{"compound": "amorphous HfO2 with 6.7 OH per nm²", "system": "trimethylindium adsorbed on a full inhibitor layer of aniline (bound by aniline + OH* → C6H6N* + H2O; 4.2 per nm²), less one molecule per cell,, 1.19 nm² cell", "method": "transition-state theory on ωB97M-V//r2SCAN+rVV10", "remark": "not checked against measurements; one patch of a glass that a learned potential made; with estimated vibrations", "Arrhenius parameter Ea of molecular desorption at 250 °C [eV]": 0.76, "log10(k_des/s⁻¹) for molecular desorption at 150 °C": 7.2, "log10(k_des/s⁻¹) for molecular desorption at 250 °C": 9.0, "log10(k_des/s⁻¹) for molecular desorption at 350 °C": 10.1}